Computed values

Formula, Space group, Case, experimental value, Method, Remark, Work function [eV]
rock-salt ScN, Fm-3m, "(110) surface, 7.9 Å film", -, GGA-PBE, -, 3.1
MnP-type nickel monosilicide, Pnma, "(001) slab, film 8.5 angstroms in thickness", NiSi (Pnma): work function 4.84 eV, GGA-PBE, -, 4.5
HfZrCu, I4mm, "(100) surface, 4.7 Å film", -, GGA-PBEsol, -, 3.6
Li2Ga, Cmcm, "(010) surface, 18.7 Å film", -, DFT-LDA, -, 3.7
HfN (hafnium nitride), P6₃mc, "(11-20) slab, film 5.2 angstroms in thickness", HfN (Fm-3m): work function 3.7 eV, rev-vdW-DF2, -, 3.2
HfMoN₂ (hafnium molybdenum nitride), P-6m2, "(11-20) slab, film 6.0 angstroms in thickness", -, GGA-PBEsol, -, 4.0
intermetallic AuGa, -, "(001)-oriented film, thickness ≈ 10 Å", -, revPBE, -, 4.1
CoPtSi2, Pmc21, "(010) surface, 11.8 Å film", -, GGA-PBEsol, -, 4.8
CsCl-type NiBe, -, "(110) slab, film 5.5 angstroms in thickness", -, GGA-PBEsol, -, 5.1
B2 RuAl, Pm-3m, "(110) slab, film 10.5 angstroms in thickness", -, BLYP, -, 4.4
ThCr2Si2-type Co₂SrP₂, I4/mmm, "(101) slab, film 7.1 angstroms in thickness", -, GGA-PBE, -, 4.2
intermetallic CoFe, -, "(110)-oriented film, ≈10 Å thick, Fe → Al substitution at the outermost Fe sites", -, GGA-PBE, -, 4.7
ordered Hf₀.₅Ti₀.₅N, C2/m, "(010) slab, film 13.9 angstroms in thickness", -, DFT-LDA, -, 3.1
NbSnS₄ (niobium tin sulfide), P2/m, "atomically thin sheet, 1-layer", -, PBE+D3(BJ), -, 5.7
Cu2SeBr, R3m, "(11-20) surface, 7.7 Å film", -, GGA-PBEsol, -, 5.3
CaHgSb (calcium mercury antimonide), P-62m, "(10-10) slab, film 13.8 angstroms in thickness", -, PBE+D3, -, 3.2
ordered PtSe₁.₅Te₀.₅, -, "neutral tellurium monovacancy (V_Te) in a sheet, calculated in a cell of 24 atoms", -, GGA-PBEsol, doubtful, 4.9
PdNiSi₂ (palladium nickel silicide), Pmn2₁, "(100) slab, film 5.1 angstroms in thickness", -, GGA-PBE, -, 4.5
PdPb2, I4/mcm, "(101) surface, 6.7 Å film", -, r²SCAN, -, 4.0
HfNiSi₂ (hafnium nickel silicide), Pmn2₁, "(100) slab, film 7.7 angstroms in thickness", -, GGA-PBE, -, 4.2
monoclinic cobalt monogermanide, -, "(110) slab, film 3.6 angstroms in thickness", -, r²SCAN, doubtful, 4.7
TaTe4, P4/mcc, "(100) surface, 13.2 Å film", -, GGA-PBE, -, 4.8
ordered GeTe₀.₇₅Se₀.₂₅, -, "antimony replacing tellurium (Sb_Te) (site 2 of 2) in a sheet, 8.33% Sb substitution", -, PW91, doubtful, 4.5
NaCl-type hafnium carbide, -, "(110) slab, film 9.7 angstroms in thickness", HfC (Fm-3m): work function 3.4 eV, MS2, -, 3.5
InBi₂SbTe₆, -, "neutral tellurium monovacancy (V_Te) (site 4 of 6) in a sheet, calculated in a cell of 20 atoms", -, r²SCAN, -, 4.5
IrSbS, Pmn2₁, "(100) slab, film 9.6 angstroms in thickness", -, GGA-PBE, -, 5.0
Ti₂NBr, P-6m2, "(11-20) slab, film 6.2 angstroms in thickness", -, GGA-PBE, -, 3.5
L12 Pd₃Co, -, "(111) slab, film 6.7 angstroms in thickness", -, GGA-PBE, -, 5.0
RuIr, P-6m2, "(11-20) surface, 5.5 Å film", -, GGA-PBEsol, -, 4.9
RhWO2S2, Cmmm, "(010) surface, 4.0 Å film", -, GGA-PBE, -, 5.9
NiAs-type chromium antimonide, -, "(10-10) slab, film 3.4 angstroms in thickness", -, DFT-LDA, -, 4.9
Ti₂NO, R-3m, "(11-20) slab, film 4.5 angstroms in thickness", -, GGA-PBE, -, 3.2